First-principles data

Crystal  Space group  Case  Method  Remark  Surface energy per unit area [J/m^2]
orthorhombic Cu1 Hg1 I1 S1  Pna21, orthorhombic  (100) facet, film 10.6 angstroms in thickness  PET-MAD-S 1.6 (machine-learned potential)  -  0.18
rhombohedral Co6 Pd1  R-3m, rhombohedral  (11-20) facet, film 3.8 angstroms in thickness  PBEsol  -  2.59
monoclinic Ag1 B1 Pt2  P21/m, monoclinic  (100) facet, film 11.2 angstroms in thickness  PBEsol  -  1.66
trigonal F6 Ni2 Sr1  P-31m, trigonal  (11-20) facet, film 10.4 angstroms in thickness  r2SCAN  -  0.74
trigonal Cd1 Se3 Zn2  P31m, trigonal  (10-10) facet, film 12.2 angstroms in thickness  r2SCAN  -  0.33
tetragonal Mg1 Nb1 Pt2  P4/mmm, tetragonal  (110) facet, film 6.1 angstroms in thickness  HSE06  doubtful: it includes the strain energy of another functional's geometry  2.03
trigonal Br6 Ca1 Cs1 Sb1  P312, trigonal  (11-20) facet, film 14.7 angstroms in thickness  r²SCAN+SOC  doubtful: it includes the strain energy of another functional's geometry  0.15
hexagonal Cu1 P1 Y1  P-6m2, hexagonal  (11-20) facet, film 7.8 angstroms in thickness  LDA  doubtful: it includes the strain energy of another functional's geometry  1.80